Calculated properties

| Crystal | Case | Functional | Remark | Lower limit of log10 of the uptake rate on TiN(100) over that on SiO2 at 150 °C | Lower limit of log10 of the uptake rate on TiN(100) over that on SiO2 at 250 °C | Upper bound on log10(r_TiN(100)/r_SiO2) at 150 °C | Upper bound on log10(r_TiN(100)/r_SiO2) at 250 °C |
|---|---|---|---|---|---|---|---|
| bare TiN(100) vs. a-SiO2, σ(OH) = 4.1 nm⁻² | initial uptake of trimethylindium after the inhibitor (dimethylamino)trimethylsilane (100 Pa; a full layer wherever it stays), precursor pressure at the surface 10 Pa | transition-state theory on optB88-vdW//r2SCAN+rVV10 (no better than guessing on published processes) | r2SCAN+rVV10 missed its lab check on sticking probabilities; first steps on ideal surfaces, not a film's selectivity; one patch of a glass that a learned potential made; the limits are for a further step that takes 1 s or no time; the slab has a lower form; this approach missed its lab check on selectivity; uptake on SiO2 may be too high | 8.2 | 4.4 | 14.7 | 13.1 |